First-principles data

formula  symmetry  theory  refractive index n (HSE06)  HSE06 birefringence
ReSb5O28S4  P-1  HSE06, on the structure from r²SCAN+rVV10, of the electrons alone, at long wavelengths  1.884  0.048